Calculated properties

HSE06-D3(BJ)//r2SCAN+rVV10 run on otherwise bare Si(001)-2×1 surface with a full top layer of P atoms, neutral As atom on Si's site, 2.36 nm² surface cell (remark: r2SCAN+rVV10 missed its lab check; its electronic state is in doubt) finished: E_seg, 9th → 2nd layer (negative if favorable) = 0.00 eV, energy change on moving the atom from the ninth to the third layer, between dimer rows = 0.04 eV, ΔE_seg (L9 → L3, sub-dimer-row site), <0 favourable = -0.31 eV, segregation energy from layer 9 to layer 4 (between dimer rows), negative if favorable = 0.03 eV, E_seg(9→4), site below a dimer row, negative = favourable = -0.20 eV, ΔE(9→6), negative when favorable = -0.06 eV
DFT (PBEsol) run on superlattice of alternating (001) layers of rock-salt MgO and BeO, 2 and 1 cation planes in turn, stress-free, space group Cc, pseudocubic axes a ≤ b, single domain at 0 K and fixed strain (remark: not checked against measurements; the rock-salt cell is probably only metastable; functionals give different forms of the rock-salt cell; functionals give different space groups; r2SCAN+rVV10 misses the rise in permittivity seen in real (Be,Mg)O films) finished: relative permittivity perpendicular to the layers, evaluated between ±1 MV/cm = 10.1, polarization induced by 1 MV/cm (normal to the layers, in the stiffer sense) = 0.81 μC/cm², energy density stored at 1 MV/cm (normal to the layers, in the stiffer sense) = 0.40 J/cm³, polarization induced by 1 MV/cm (normal to the layers, in the softer sense) = 0.81 μC/cm², energy density stored at 1 MV/cm (normal to the layers, in the softer sense) = 0.41 J/cm³
PBEsol + dilute-defect thermodynamics with r2SCAN vibrations run on Mo₃Al (Pm-3n), antisite aluminum on the molybdenum sublattice (Al_Mo) (remark: not checked against measurements) finished: log10 c_eq (per lattice site) at 400 °C, stoichiometric composition = -9.2, log₁₀ of the thermal-equilibrium defect concentration per lattice site at 400 °C for an 0.2 at.% Al excess = -2.7, log₁₀ of the thermal-equilibrium defect concentration per lattice site at 400 °C for an 0.2 at.% Mo excess = -15.8
r2SCAN meta-GGA run on a-InGaZnO₄ model prepared by cooling at 3 K/ps, O atom (of a hydroxyl; neighbours In at 2.11 Å (which has 6 O), In at 2.14 Å (6 O); H at 0.980 Å; 0.98 Å from the defect) at interstitial H (charge +1; as a hydroxyl; nearest metals In at 2.6 Å, Zn at 2.6 Å, In at 2.6 Å, Ga at 2.7 Å and Zn at 2.9 Å) (remark: not checked against measurements; a learned potential made the glass; includes a lasting rearrangement of the glass; without the cell's charged background, about 0.2 eV higher per unit of positive charge; with the core hole its sign may differ) finished: O 1s BE shift (initial state only) vs. mean O BE of the defect-free film = 0.44 eV, initial-state contribution to the O 1s binding energy shift, referenced to the same atom with no defect present = 0.87 eV
optB88-vdW//rev-vdW-DF2 run on AlHF(a) → AlF(a) + H(a) on the Mo(110) facet (remark: this method puts whole depositions too far uphill) finished: surface reaction energy ΔE, each adsorbate in its own cell = -0.31 eV
r2SCAN on r2SCAN+rVV10 geometries run on amorphous SiOCN with 11 at.% H (Si₄₀O₄₀N₁₈C₁₀H₁₄ model), reaction Si-O + H2O → Si-OH + H-O of one molecule with one Si-O bond, attack on one representative Si center with 2 O, 1 N and 1 C neighbors, breaking its 1.63 Å bond to the O that bridges 2 Si at 126° (remark: barely checked against measurements; the glass is a bond-switching model; probably about 0.2 eV too low, to judge by coupled cluster on molecules; the attacked bond doesn't fully break) finished: E(TS) − E(free molecule) − E(empty glass) = 1.50 eV, barrier to reaction from the molecule's energetically most favourable state beside the bond = 2.09 eV
PBEsol + Landauer transport run on (111)-oriented rocksalt-TiN/fcc-Rh heterointerface with N termination on the TiN side, bottom layer named first, 7:9 surface-cell coincidence, residual strain ≤ 0.9%, close-packed rows at 19° to those of the preceding crystal (remark: the same calculation in r2SCAN missed its lab check on sharp joins of pure metals; an idealized interface) finished: specific resistance = 1.28 fΩ m², mean electron reflection coefficient for incidence from the bottom TiN layer = 60.0 %, mean reflection coefficient for electrons arriving from the top Rh layer = 75.8 %, Landauer conductance per unit area = 0.5307 ×10¹⁵ S/m²
r2SCAN meta-GGA run on In-Ga-Zn oxide (amorphous, 1:3:2 metal atomic ratio), O atom (bonded to 1 In, 1 Ga and 1 Zn; 3.66 Å from the defect) at interstitial H (charge +1; as a hydroxyl; nearest metals Ga at 2.4 Å, In at 2.7 Å, In at 2.7 Å, Ga at 3.0 Å and Zn at 3.3 Å) (remark: such values missed their lab check; a learned potential made the glass) finished: ¹⁷O quadrupolar coupling constant C_Q = 5.19 MHz, quadrupolar asymmetry parameter η_Q = 0.62
PBEsol on r2SCAN geometries run on single interstitial K atom in a-TiO₂, E_F at midgap (remark: not checked against measurements; a learned potential made the glass) finished: thermodynamically stable charge state = 1 e
optB88-vdW//r2SCAN+rVV10 run on amorphous Si3N4 with 4.3 NH2 and 4.3 NH per nm², HfCl4 adsorbed on a full inhibitor layer of 2,2,6,6-tetramethyl-3,5-heptanedione (enol) (bound by Hthd + NH2* → C11H19O2* + NH3; 1.7 per nm²), less one molecule per cell,, 1.16 nm² cell (remark: not checked against measurements; one patch of a glass that a learned potential made; the reference layer relaxed to a lower form; the slab has a lower form) finished: energy change on adsorption of the intact molecule (negative if bound) = -2.00 eV
B2GP-PLYP-D3(BJ)//ωB97X-D3(BJ) run on gas-phase dissociative ionization e⁻ + WCl5(SMe) → WCl5 + SMe⁺ + 2 e⁻ (remark: not checked against measurements) finished: 0 K thermochemical threshold energy = 10.90 eV
optB88-vdW//rev-vdW-DF2 run on the reaction NH2* + O* → NH* + OH* on Ni/Si-terminated NiSi(111) (remark: not checked against measurements) finished: surface reaction energy ΔE, each adsorbate in its own cell = 0.33 eV
transition-state theory on optB88-vdW//r2SCAN+rVV10 run on amorphous HfO2 with 6.7 OH per nm², MoO2Cl2 adsorbed on a full inhibitor layer of (dimethylamino)trimethylsilane (bound by SiMe3(NMe2) + H* → SiC3H9* + C2H7N; 2.5 per nm²), 1.19 nm² cell, gas at 10 Pa (remark: not checked against measurements; one patch of a glass that a learned potential made; with estimated vibrations) finished: log10(θ) at adsorption-desorption equilibrium for the intact molecule, 400 °C, reactions ignored = -5.8
harmonic transition-state theory on r2SCAN+rVV10//rev-vdW-DF2 run on reaction Cu(hfac)2* → Cu(hfac)* + hfac* on Al-terminated θ-CuAl2(001), hfac: hexafluoroacetylacetonate (remark: the same calculation in rev-vdW-DF2 missed its lab check on barriers; it probably has a faster way to split) finished: log10(k_1/s⁻¹), forward step, T = 200 °C = 6.5, log10(k_1/s⁻¹), forward step, T = 300 °C = 7.5, log10(k_1/s⁻¹), forward step, T = 400 °C = 8.2, log10 of the reactive sticking coefficient at 300 °C = 0.0
LAK run on substitutional Al on the Zr site in the W(001)/orthorhombic Hf₀.₅Zr₀.₅O₂/W(001) stack, in Hf₀.₅Zr₀.₅O₂ (orthorhombic), d = 8.0 Å from the electrode surface plane at interface 2, site coordinated to 7 O, 7.5×10¹³ defects per cm² (remark: one site in one model) finished: charge state q(E_F = E_F,electrode) = -1 e, Bader electrons gained by the electrode from the defect = -0.23, Bader charge of the Al atom = 2.60 e
r2SCAN meta-GGA run on Si substituting for Ni at the Σ5 (310)[001] symmetric tilt grain boundary in CsCl-type NiAl, substituting on the most compressed Ni site, one solute atom per 0.78 nm² (remark: not checked against measurements) finished: impurity segregation energy with respect to a substitutional lattice site in bulk NiAl (negative if bound) = -0.15 eV
binary-encounter-Bethe (BEB) theory on Hartree-Fock orbitals with an ωB97M-V threshold run on gaseous NbS2, name: niobium disulfide (remark: not checked against measurements; Hartree-Fock's electronic state may differ from DFT's) finished: peak total electron-impact ionisation cross-section = 13.3 Å², electron energy at which the ionization cross section peaks = 58 eV
ωB97M-V/SMD//B3LYP-D4 run on the aqueous cleavage of the Si-N bond of Si(OSiH3)2(NH2)-NHSiH3 (a cluster model of silicon oxynitride) by OH⁻, 3 further explicit waters, etchant at 1 mol/L, associative path (remark: this method missed its lab check; probably overstates the barrier, as another protonated group would leave first; ωB97M-V's Si-N barriers are far below those from measured etch rates) finished: activation free energy at 25 °C (largest rise from the reactants or any earlier minimum, on or off the pathway) = 56.3 kJ/mol, log10 of the per-bond transition state theory rate in s⁻¹ at 25 °C in 1 M etchant = 2.9
HSE06 ΔSCF on r2SCAN+rVV10 geometries run on bare MgO(100), Cl atom (bonded to Mg of the surface) of reacted SiMe3Cl (split into C3H9Si (on O) and Cl (on Mg)), coverage 0.71 per nm² (remark: its lab check passed, but had no case like this; other products may be lower) finished: chlorine 2p3/2 ionisation energy referred to the adsorbate-free surface's vacuum level after calibration against a single measured line = 201.05 eV
transition-state theory on CCSD(T)//PBE0-D3(BJ) run on the gas-phase reaction GeCl3(NEt2) → GeHCl3 + EtN=CHMe (remark: not checked against measurements) finished: log10 of the high-pressure-limit rate constant in s⁻¹ at 200 °C = -18.3, log10 of the high-pressure-limit rate constant in s⁻¹ at 300 °C = -12.8, log10 of the high-pressure-limit rate constant in s⁻¹ at 400 °C = -8.9
r2SCAN with semicore states run on In-Ga-Zn oxide (amorphous, 1:1:4 metal atomic ratio), Zn atom (bonded to 4 O at 1.87 to 2.04 Å), quenched, defect-free, sample ID 3 (remark: such values missed their lab check; a learned potential made the glass; the sign means little, as η is near 1) finished: C_Q(⁶⁷Zn) = 20.0 MHz
rev-vdW-DF2 run on CH₃N(C)CHC(a) → CH₃NC(a) + CHC(a), CoAl(110), Al/Co termination (remark: this method missed its lab check; the program warned about an electronic state; a much lower path may exist) finished: transition-state energy relative to the adsorbed reactant = 1.44 eV
PBEsol + dilute-defect thermodynamics with r2SCAN vibrations run on Al₂Lu (Fd-3m), native lutetium interstitial (Luᵢ), most stable open-site configuration found, dumbbells excluded (remark: not checked against measurements) finished: log10 c_eq (per lattice site) at 400 °C, stoichiometric composition = -39.5, log₁₀ of the thermal-equilibrium defect concentration per lattice site at 400 °C for an 0.2 at.% Al excess = -44.4, log₁₀ of the thermal-equilibrium defect concentration per lattice site at 400 °C for an 0.2 at.% Lu excess = -34.6
r2SCAN meta-GGA run on Zn at the Cu(111)/β-Si₃N₄(0001) coincidence interface, 1 solute per 0.50 nm², 9:1 surface unit cell match, twist angle 0°, Si₃N₄ strain -0.3% and -0.3% (remark: this method missed its lab check; an idealized interface, with no sites tried inside the Si3N4; the conductor would break within itself first; the fracture surfaces are metastable) finished: change in Griffith work of interfacial separation per solute atom (Rice-Wang, negative if embrittling), solute on the copper fracture surface = -0.21 eV, change in the Griffith work of interfacial separation due to the solute (solute on the Cu fracture surface) = -0.07 J/m²